Formula; Symmetry; Functional; Remark; net spin moment [μB per atom]
Li2BeO2; Ibam; r2SCAN; -; 0.00
Ba2Sr2BeO5; Pmc21; r2SCAN; -; 0.00
NbVO5; P4/n; r2SCAN; -; 0.00
MnTiO2(OH)2; Fdd2; r²SCAN+U; -; 0.00
BaB2C4; Ama2; r2SCAN; -; 0.00
Sc6Ge; P63/m; r2SCAN; the magnetic order is undecided; 0.21
VSi2P4; R3m; r2SCAN; the magnetic order is undecided; 0.14
Ti5Te6; C2/m; r²SCAN+rVV10; the magnetic order is undecided; 0.06